According to HISS, a (010) slab of Cd4MgSe5 (about 9 Å thick ({110} on the underlying cubic axes), with S for the outermost Se) has an ionization energy of 6.85 eV.